Simulation summary

Crystal & System & Functional & Remark & Result \\
\hline
amorphous SiO$_{2}$ with 4.1 OH/nm² & reaction O-H* + Hf(NO3)4 → O-Hf(NO3)3* + HNO3 at a full inhibitor layer of bis(dimethylamino)dimethylsilane (bound by SiMe2(NMe2)2 + H* → SiC4H12N* + C2H7N; 2.1 per nm²), less one molecule per cell,, 1.45 nm² cell, gas at 10 Pa & transition-state theory on HSE06-D3(BJ)//r2SCAN+rVV10 & not checked against measurements; one patch of a glass that a learned potential made; the reference layer relaxed to a lower form; the slab has a lower form; with estimated vibrations & Arrhenius parameter E$_{a}$ for the rate constant from the adsorbed state at 250 °C 0.26 eV; log10 of the first-order rate constant for reaction of the adsorbed species, in s⁻¹, at 250 °C 8.6; lg(k$_{rev}$/s⁻¹), T = 250 °C 13.0; log10 γ (γ = reaction probability per collision) at 250 °C -2.3 \\
β-Si3N4(0001) with 6.0 OH and 6.0 NH per nm² & reaction O-H* + Ru(cymene)(chd) → O-Ru(cymene)(chd·H)* (Ru(cymene)(chd) = (1,3-cyclohexadiene)(p-cymene)ruthenium), 1.50 nm² cell, gas at 10 Pa & transition-state theory on rev-vdW-DF2//r2SCAN+rVV10 & this method missed its lab check on sticking probabilities; a lower path may exist; the slab has a lower form & Arrhenius parameter E$_{a}$ for the rate constant from the adsorbed state at 250 °C 1.38 eV; log10 of the first-order rate constant for reaction of the adsorbed species, in s⁻¹, at 250 °C -0.2; lg(k$_{rev}$/s⁻¹), T = 250 °C 6.2; log10 of the forward turnover frequency in s⁻¹ at 250 °C, neglecting the reverse reaction -9.1 \\
clean ruthenium (0001) surface & reaction C6H13S* + H2O → HexSH + OH* at a full inhibitor layer of hexanethiol (bound by HexSH → C6H13S* + ½ H2; 5.7 per nm²), 1.57 nm² cell, gas at 10 Pa & transition-state theory on optB88-vdW//r2SCAN+rVV10 & r2SCAN+rVV10 missed its lab check on layers' densities and losses; a higher saddle may lie on the way & Arrhenius parameter E$_{a}$ for the rate constant from the adsorbed state at 250 °C 1.12 eV; log10 of the first-order rate constant for reaction of the adsorbed species, in s⁻¹, at 250 °C 1.3; lg(k$_{rev}$/s⁻¹), T = 250 °C 11.6; log10 γ (γ = reaction probability per collision) at 250 °C -22.8 \\